Crystal; Space group; Method; Energy above the mixture of competing phases (RPA) [meV atom⁻¹]
Pd₂HfS₆; R3̄m, #166; the RPA on the rivals' mixture (on r²SCAN's orbitals); 104